Computed values

Within PBEsol, the Cd3S3Se2Zn2(11-20) surface (R3m) (t_film = 4.0 Å) is found to have a surface energy of 0.31 J/m2.
The (110) surface of Co2Pd (I4/mmm) (3.7 Å film) was studied in PBE, where its surface energy equals 1.93 J/m2.
the CoFeNi(100) surface (I4mm) (t_film = 4.9 Å) was studied in PET-OMat-S (machine-learned potential), where its surface energy equals 2.40 J/m2.
Within PBE, the Ga_Mg defect in MgNi2O4 (I41/a) (substituted fraction x = 1/4) is found to have a net spin moment of the cell of 8.999 μB and a largest spin moment on one atom of 0.883 μB.
Al4AsP3 (P-43m) was studied in HSE06 (remark: doubtful: it includes the strain energy of another functional's geometry), where its energy of mixing from AlP and AlAs in the F-43m structure equals 5.422 meV/atom.
the BiPtTe(001) surface (P213) (t_film = 10.1 Å) was studied in PBE, where its mean distance to the nearest neighbour equals 2.729 Å, its distance between the film's outermost nuclei equals 8.438 Å and its shortest distance between two atoms equals 2.688 Å.
A neutral F interstitial in AgHF2 (R-3m) (52-atom cell) was studied in PBEsol, where its net spin moment of the cell equals 0.966 μB and its largest spin moment on one atom equals 0.083 μB.
Within r²SCAN, the NiS4Zn(010) surface (P21/c) (t_film = 11.4 Å) is found to have a work function of 4.92 eV.
The Ga_Al defect (site 1 of 3) in hafnium trialuminide (C2/m) (substituted fraction x = 1/24) was studied in PW91, where its density of states within about 0.4 eV of the Fermi level equals 0.266 states/eV per atom.
Within PBEsol, the (11-20) surface of nickeline (NiAs) (P63/mmc) (5.4 Å film) is found to have a mean distance to the nearest neighbour of 2.327 Å, a distance between the film's outermost nuclei of 3.647 Å and a shortest distance between two atoms of 2.291 Å.
Within HSEsol, the baddeleyite-type titanium dioxide(100) surface (P21/c) (t_film = 4.7 Å) is found to have an ionization potential of 8.79 eV. Experiment gives TiO2 (phase not stated) an ionisation energy of 7.3 eV.
Within PBEsol, a 2D slab of Ga3InNa2O6 (remark: doubtful) is found to have an ionization potential of 4.40 eV.
Cd2S5Se4TeZn8 (Pm) was studied in PBE (remark: doubtful: it includes the strain energy of another functional's geometry), where its energy of mixing from CdZn4S3Se2 and CdZn4Te3Se2 in the Cm structure equals 1.814 meV/atom.
The Sn_Sb defect in rocksalt yttrium antimonide (Fm-3m) (6.25% Sn-doped) was studied in PBEsol, where its density of states within about 0.4 eV of the Fermi level equals 0.212 states/eV per atom.
Pb2SnSeTe2 (Imm2) was studied in r²SCAN, where its electron effective mass equals 0.15 m_e.
Mo substituting for V in TiVSi4 (P21/m) (1 in 4) was studied in SevenNet-l3i5 (machine-learned potential), where its substitution energy equals -0.06 eV.